TaW3 (space group Fm-3m) / EAM (force field) / shear modulus (Hill average): 130.2 GPa / Young's modulus (Hill average): 338.0 GPa / energy of mixing from Ta and W in the Im-3m structure: -18.48 meV/atom / Poisson's ratio (Hill average): 0.298 / longitudinal speed of sound in a polycrystal: 4.918 km/s / transverse speed of sound in a polycrystal: 2.640 km/s
LaAuAl₃ (space group No. 107), neutral aluminum-on-gold antisite defect (Al_Au), 25-atom simulation cell / PBE+D3 / density of states within about 0.4 eV of the Fermi level: 0.275 states/eV per atom
PtNiCuAl₃ (space group No. 139) / GGA-PBEsol / density of states within about 0.4 eV of the Fermi level: 0.271 states/eV per atom
(111) Tl₂SnCl₆ surface (space group No. 225), 17.8 Å thick film / GGA-PBE / mean distance to the nearest neighbour: 2.680 Å / distance between the film's outermost nuclei: 14.72 Å / shortest distance between two atoms: 2.454 Å
(100) ordered In₀.₅Al₀.₅N surface (space group No. 33), 5.7 Å thick film / GGA-PBEsol / electron affinity: 4.17 eV
InAlPSb (space group No. 156), neutral missing antimony atom (V_Sb), 36-atom supercell, elemental reference states / PW91 (remark: doubtful: it includes the strain energy of another functional's geometry) / formation energy: 2.78 eV
Rh2O3(II)-type In₂O₃ / SCAN (remark: doubtful) / hole mass (harmonic mean over directions): 2.040 m_e
Rh, (311)-oriented slab, thickness ~11 Å, Co replacing the outermost Rh atoms / GGA-PBE (remark: doubtful) / density of states within about 0.2 eV of the Fermi level: 1.515 states/eV per atom
HfTiN (space group Cmmm) / GGA-PBE / density of states within about 0.2 eV of the Fermi level: 0.450 states/eV per atom
Sn₂GeSiO₈ (space group No. 82) / GGA-PBEsol / volume: 10.1 Å³/atom
Ge2SiN4 (space group P21/m) / GGA-PBEsol / shortest distance between two atoms: 1.731 Å
SnSi2 (space group Fddd) / GGA-PBEsol / lattice constant a: 5.780 Å / lattice constant b: 5.780 Å / lattice constant c: 17.53 Å / density: 3.968 g/cm³ / mean distance to the nearest neighbour: 2.459 Å / mean distance from Sn to its 4 nearest neighbours: 2.570 Å
Ga10AlInP10As2 (space group P1), neutral P vacancy (site 6 of 10), 24-atom cell / GGA-PBEsol / mean outward shift of the defect site's first shell of neighbours: -0.190 Å / largest shift of a host atom: 0.593 Å
CaNi₂Ge₂ (space group No. 139) / GGA-PBE / density of states within about 0.2 eV of the Fermi level: 0.612 states/eV per atom
(100) ordered Ga₀.₂Al₀.₈As surface (space group No. 44), 6.0 Å thick film / LDA / ionization energy: 5.48 eV
Hf₃N₂ (space group No. 160) / SevenNet-0 (machine-learned potential) / volume: 14.4 Å³/atom
TaNbN2 (space group P-6m2), (11-20) surface, 4.4 Å film / LDA / mean distance to the nearest neighbour: 2.082 Å / distance between the film's outermost nuclei: 2.758 Å / shortest distance between two atoms: 2.028 Å
(111) NiTi₂ surface (space group No. 225), 13.3 Å thick film / GGA-PBE / work function: 2.26 eV
MgCdSn₂O₆ (space group No. 146), neutral oxygen self-interstitial (Oᵢ), 40-atom simulation cell / LAK / computed widest gap near the Fermi level: 2.210 eV / computed gap between filled and empty levels: 2.210 eV
(112̄0) LuAlO₃ surface (space group No. 161), 7.9 Å thick film / GGA-PBE / surface energy: 1.27 J/m2
Lu₂IrAgBi₂ (space group No. 160), silver-site zinc (Zn_Ag), 1 out of 4 / GGA-PBE / density of states within about 0.4 eV of the Fermi level: 0.211 states/eV per atom
ordered TiSi₀.₈₇₅Ge₀.₁₂₅ (space group No. 12), neutral missing silicon atom (V_Si) (site 4 of 5), 32-atom supercell, elemental reference states / GGA-PBEsol / formation energy: 2.31 eV
Li₇Mg (space group No. 187), magnesium-site silver (Ag_Mg), 1 out of 6 / GGA-PBEsol / substitution energy: -0.25 eV
(100) NaSn₂ surface (space group No. 69), 9.3 Å thick film / GGA-PBEsol / work function: 3.40 eV
Y2ScAlN4 (space group R3m), (11-20) surface, 8.1 Å film / PET-OMAD-S (machine-learned potential) / surface energy: 2.14 J/m2
(110) ordered Hf₀.₅Ti₀.₅N surface (space group No. 123), 6.6 Å thick film / GGA-PBE / work function: 2.48 eV
(100) theta-Al₂O₃ surface, 17.4 Å thick film / PBE0@PBE / computed band gap: 6.78 eV; vs measured: bulk Al2O3 (θ, C2/m): band gap = 7.4 eV
MoReS₂Te₂ (space group No. 8), ultrathin sheet, 1-layer slab / r²SCAN+rVV10 (remark: doubtful) / work function: 3.76 eV
PtAgCu3 (space group R3m), (11-20) surface, 6.8 Å film / AM05 (remark: doubtful) / density of states within about 0.2 eV of the Fermi level: 0.471 states/eV per atom
Sr₂AsH (space group No. 123), arsenic-site silicon (Si_As), -1% biaxial strain in the (001) plane (indexed on the ordered cell), 1 in 8 / GGA-PBE / lattice constant a: 5.045 Å / lattice constant c: 4.089 Å / mean distance from the doped site to its 8 nearest neighbours: 3.239 Å / change in volume per atom: -0.908 %
Janus SnSSe (space group P3m1), sheet, 5 layers / PBE0@PBE (remark: doubtful) / electron affinity: 5.70 eV
MgZnSi₂N₄ (space group No. 4), neutral silicon-on-nitrogen antisite defect (Si_N) (site 2 of 4), 32-atom simulation cell / GGA-PBE / net spin moment of the cell: 1 μB / largest spin moment on one atom: 0.145 μB